First-principles data

1. a shorted capacitor of wurtzite Al0.67Sc0.33N (0001) between Pt(111) electrodes, 8 cation planes thick, ordered alloy with zigzag chains of the rarer cation, fcc Pt strained to fit the film, abrupt single-domain model, with Nb in place of the metal of the electrode's first plane at its top interface, at the top electrode: spin-polarized r2SCAN+rVV10 on geometries relaxed without spin (remark: the same calculation in r2SCAN+rVV10 missed its lab check; an electrode reconstructed; includes any change in the interface's bonding) electron barrier change ΔΦn upon polarization switching (away from the electrode minus toward it) -0.85 eV
2. polar Pca2_1 Hf0.5Zr0.5O2(001) slab between the (110) faces of two tungsten electrodes shorted together, 8 cation planes thick, ordered alloy, bcc W strained to fit the film, abrupt single-domain model, polarization counted from cubic fluorite, with 1 O added for each outermost cation at its top interface, at the top electrode: RPBE on r2SCAN+rVV10 geometries (remark: the same calculation in r2SCAN+rVV10 missed its lab check; includes any change in the interface's bonding) electron barrier change ΔΦn upon polarization switching (away from the electrode minus toward it) 0.53 eV
3. short-circuited metal-ferroelectric-metal capacitor with (001)-oriented Pca21 HfO2 and CoAl(110) electrodes, 8 cation planes thick, CsCl-type CoAl strained to fit the film, abrupt single-domain model, polarization counted from cubic fluorite: LDA on r2SCAN+rVV10 geometries (remark: the same calculation in r2SCAN+rVV10 missed its lab check; the electrode is strained by up to 7.3%; includes any change in the interface's bonding) electron barrier change ΔΦn upon polarization switching (away from the electrode minus toward it) -1.18 eV
4. wurtzite Al0.67Sc0.33N(0001) film sandwiched between Ti-terminated TiN(111) electrodes under short-circuit conditions, 8 cation planes thick, ordered alloy with zigzag chains of the rarer cation, rock-salt TiN strained to fit the film, single domain, with In in place of all the outermost cations at its top interface, at the top electrode: r2SCAN+rVV10 (remark: this method missed its lab check; the electrode is strained by up to 5.6%; an interface reacted; includes any change in the interface's bonding) electron barrier change ΔΦn upon polarization switching (away from the electrode minus toward it) 0.78 eV, effective screening length λ 0.032 Å
5. polar Pca2_1 Hf0.5Zr0.5O2(001) slab between the (110) faces of two molybdenum electrodes shorted together, 8 cation planes thick, ordered alloy, bcc Mo strained to fit the film, abrupt single-domain model, polarization counted from cubic fluorite, with 1 O added for each outermost cation at its top interface, at the bottom electrode: r2SCAN+rVV10 (remark: this method missed its lab check; includes any change in the interface's bonding) electron barrier change ΔΦn upon polarization switching (away from the electrode minus toward it) 0.09 eV, effective screening length λ 0.008 Å
6. short-circuited TaC(111)/Pca2_1-HfO2(001)/TaC(111) heterostructure with each electrode terminated by its C plane, 8 cation planes thick, rock-salt TaC strained to fit the film, single domain, polarization counted from cubic fluorite: r2SCAN+rVV10 (remark: this method missed its lab check; an electrode reconstructed; an interface reacted; includes any change in the interface's bonding) electron barrier change ΔΦn upon polarization switching (away from the electrode minus toward it) -0.87 eV, effective screening length λ -0.059 Å
7. slab of Pca2_1 HfO2(001) in contact on both sides with the Si face of short-circuited NiSi2(001) electrodes, 8 cation planes thick, fluorite-type NiSi2 strained to fit the film, abrupt single-domain model, polarization counted from cubic fluorite: PBEsol with a finer k-mesh on r2SCAN+rVV10 geometries (remark: the same calculation in r2SCAN+rVV10 missed its lab check; the electrode is strained by up to 6.7%; an electrode reconstructed; includes any change in the interface's bonding) electron barrier change ΔΦn upon polarization switching (away from the electrode minus toward it) 0.14 eV
8. polar orthorhombic Hf0.5Zr0.5O2(111) thin film (space group Pca2_1) with platinum (111) top and bottom electrodes shorted together, 6 cation planes thick, ordered alloy, fcc Pt strained to fit the film, abrupt single-domain model, polarization counted from cubic fluorite, with 1/2 O added and 1/2 H added for each outermost cation at its top interface, at the bottom electrode: PBEsol with a finer k-mesh on r2SCAN+rVV10 geometries (remark: the same calculation in r2SCAN+rVV10 missed its lab check; an electrode reconstructed; includes any change in the interface's bonding) electron barrier change ΔΦn upon polarization switching (away from the electrode minus toward it) 0.10 eV
9. short-circuited Pt(111)/wurtzite AlN(0001)/Pt(111) capacitor, 8 cation planes thick, fcc Pt strained to fit the film, single domain, with 1/3 F added for each outermost cation at its top interface, at the bottom electrode: PBEsol on r2SCAN+rVV10 geometries (remark: the same calculation in r2SCAN+rVV10 missed its lab check; an electrode reconstructed; an interface reacted; includes any change in the interface's bonding) electron barrier change ΔΦn upon polarization switching (away from the electrode minus toward it) -0.07 eV
10. polar Pca2_1 ZrO2(001) slab between the (110) faces of two tungsten electrodes shorted together, 8 cation planes thick, bcc W strained to fit the film, abrupt single-domain model, polarization counted from cubic fluorite, with 1/2 F added for each outermost cation at its top interface, at the top electrode: r2SCAN+rVV10 (remark: this method missed its lab check; includes any change in the interface's bonding) electron barrier change ΔΦn upon polarization switching (away from the electrode minus toward it) -0.44 eV, effective screening length λ -0.033 Å
11. a shorted capacitor of wurtzite Al0.67Sc0.33N (0001) on Pt(111) and under W-ended WN(0001), 8 cation planes thick, ordered alloy with zigzag chains of the rarer cation, fcc Pt and NiAs-type WN strained to fit the film, abrupt single-domain model, at the top electrode: PBEsol on r2SCAN+rVV10 geometries (remark: the same calculation in r2SCAN+rVV10 missed its lab check; includes any change in the interface's bonding) electron barrier change ΔΦn upon polarization switching (away from the electrode minus toward it) -0.66 eV
12. short-circuited RuO2(100)/Pca2_1-Hf0.5Zr0.5O2(001)/RuO2(100) heterostructure with each electrode terminated by its O plane, 8 cation planes thick, ordered alloy, rutile RuO2 strained to fit the film, abrupt single-domain model, polarization counted from cubic fluorite, with 1/2 O removed and 1/2 N added for each outermost cation at its top interface, at the bottom electrode: RPBE on r2SCAN+rVV10 geometries (remark: the same calculation in r2SCAN+rVV10 missed its lab check; an electrode reconstructed; sensitive to spin; includes any change in the interface's bonding) electron barrier change ΔΦn upon polarization switching (away from the electrode minus toward it) 1.69 eV
13. polar Pca2_1 HfO2(001) slab between the (110) faces of two tantalum electrodes shorted together, 8 cation planes thick, bcc Ta strained to fit the film, abrupt single-domain model, polarization counted from cubic fluorite: RPBE on r2SCAN+rVV10 geometries (remark: the same calculation in r2SCAN+rVV10 missed its lab check; includes any change in the interface's bonding) electron barrier change ΔΦn upon polarization switching (away from the electrode minus toward it) -0.68 eV
14. polar orthorhombic Hf0.5Zr0.5O2(111) thin film (space group Pca2_1) with iridium (111) top and bottom electrodes shorted together, 6 cation planes thick, ordered alloy, fcc Ir strained to fit the film, abrupt single-domain model, polarization counted from cubic fluorite, with 1/2 O added and 1/2 H added for each outermost cation at its top interface, at the bottom electrode: RPBE on r2SCAN+rVV10 geometries (remark: the same calculation in r2SCAN+rVV10 missed its lab check; includes any change in the interface's bonding) electron barrier change ΔΦn upon polarization switching (away from the electrode minus toward it) -0.09 eV
15. polar orthorhombic Hf0.5Zr0.5O2(111) thin film (space group Pca2_1) with rhodium (111) top and bottom electrodes shorted together, 6 cation planes thick, ordered alloy, fcc Rh strained to fit the film, abrupt single-domain model, polarization counted from cubic fluorite, with 1/2 O removed and 1/2 N added for each outermost cation at its top interface, at the bottom electrode: PBEsol on r2SCAN+rVV10 geometries (remark: the same calculation in r2SCAN+rVV10 missed its lab check; includes any change in the interface's bonding) electron barrier change ΔΦn upon polarization switching (away from the electrode minus toward it) -0.16 eV
16. polar Pca2_1 HfO2(001) slab between the (111) faces of two copper electrodes shorted together, 8 cation planes thick, fcc Cu strained to fit the film, abrupt single-domain model, polarization counted from cubic fluorite: PBEsol with a finer k-mesh on r2SCAN+rVV10 geometries (remark: the same calculation in r2SCAN+rVV10 missed its lab check; the electrode is strained by up to 5.3%; includes any change in the interface's bonding) electron barrier change ΔΦn upon polarization switching (away from the electrode minus toward it) -0.57 eV
17. short-circuited TiN(111)/Pca2_1-Hf0.5Zr0.5O2(001)/TiN(111) heterostructure with each electrode terminated by its Ti plane, 8 cation planes thick, ordered alloy, rock-salt TiN strained to fit the film, single domain, polarization counted from cubic fluorite, with Ga in place of all the outermost cations and 1/2 O removed for each outermost cation at its top interface, at the bottom electrode: spin-polarized r2SCAN+rVV10 on geometries relaxed without spin (remark: the same calculation in r2SCAN+rVV10 missed its lab check; an interface reacted; includes any change in the interface's bonding) electron barrier change ΔΦn upon polarization switching (away from the electrode minus toward it) 0.60 eV
18. polar Pca2_1 Hf0.5Zr0.5O2(001) slab between the (110) faces of two aluminum electrodes shorted together, 8 cation planes thick, ordered alloy, fcc Al strained to fit the film, abrupt single-domain model, polarization counted from cubic fluorite: PBEsol with a finer k-mesh on r2SCAN+rVV10 geometries (remark: the same calculation in r2SCAN+rVV10 missed its lab check; the electrode is strained by up to 6.9%; an electrode reconstructed; includes any change in the interface's bonding) electron barrier change ΔΦn upon polarization switching (away from the electrode minus toward it) -0.42 eV
19. a shorted capacitor of wurtzite Al0.67Sc0.33N (0001) between Mo(110) electrodes, 8 cation planes thick, ordered alloy with zigzag chains of the rarer cation, bcc Mo strained to fit the film, abrupt single-domain model, with Al in place of the metal of the electrode's first plane at its top interface, at the top electrode: PBEsol with a finer k-mesh on r2SCAN+rVV10 geometries (remark: the same calculation in r2SCAN+rVV10 missed its lab check; an electrode reconstructed; includes any change in the interface's bonding) electron barrier change ΔΦn upon polarization switching (away from the electrode minus toward it) -0.58 eV
20. a shorted capacitor of polar (Pca21) Hf0.5Zr0.5O2 (001) between NbN(110) electrodes, 8 cation planes thick, ordered alloy, rock-salt NbN strained to fit the film, abrupt single-domain model, polarization counted from cubic fluorite: TASK on r2SCAN+rVV10 geometries (remark: the same calculation in r2SCAN+rVV10 missed its lab check; includes any change in the interface's bonding) electron barrier change ΔΦn upon polarization switching (away from the electrode minus toward it) 1.67 eV
21. short-circuited TaN(111)/Pca2_1-Hf0.5Zr0.5O2(001)/TaN(111) heterostructure with each electrode terminated by its Ta plane, 8 cation planes thick, ordered alloy, rock-salt TaN strained to fit the film, abrupt single-domain model, polarization counted from cubic fluorite, with 1/2 O removed and 1/2 N added for each outermost cation at its top interface, at the top electrode: spin-polarized r2SCAN+rVV10 on geometries relaxed without spin (remark: the same calculation in r2SCAN+rVV10 missed its lab check; an electrode reconstructed; a band edge is near the Fermi level in r2SCAN+rVV10, so carriers may spill into the film; electrons in the film probably pin an interface's barrier; includes any change in the interface's bonding) electron barrier change ΔΦn upon polarization switching (away from the electrode minus toward it) 1.17 eV
22. a shorted capacitor of tetragonal (P4mm) PbTiO3 (001) between Al(001) electrodes, 16 cation planes thick, ending in TiO2 below and PbO above, fcc Al strained to fit the film, abrupt single-domain model, at the top electrode: r2SCAN+rVV10 (remark: this method missed its lab check; carriers spilled into the film in r2SCAN+rVV10, so barriers and fields reflect a pinned band edge, not the interface; an electrode reconstructed; sensitive to the k-mesh; includes any change in the interface's bonding) electron barrier change ΔΦn upon polarization switching (away from the electrode minus toward it) -0.07 eV, effective screening length λ -0.004 Å
23. polar Pca2_1 ZrO2(111) slab between the (0001) faces of two ruthenium electrodes shorted together, 6 cation planes thick, hcp Ru strained to fit the film, abrupt single-domain model, polarization counted from cubic fluorite, with 1/2 O removed and 1/2 N added for each outermost cation at its top interface, at the top electrode: r2SCAN+rVV10 (remark: this method missed its lab check; includes any change in the interface's bonding) electron barrier change ΔΦn upon polarization switching (away from the electrode minus toward it) 0.09 eV, effective screening length λ 0.013 Å
24. polar Pca2_1 HfO2(111) slab between the (0001) faces of two ruthenium electrodes shorted together, 6 cation planes thick, hcp Ru strained to fit the film, abrupt single-domain model, polarization counted from cubic fluorite, with 1/2 O added for each outermost cation at its top interface, at the bottom electrode: PBEsol on r2SCAN+rVV10 geometries (remark: the same calculation in r2SCAN+rVV10 missed its lab check; includes any change in the interface's bonding) electron barrier change ΔΦn upon polarization switching (away from the electrode minus toward it) -0.10 eV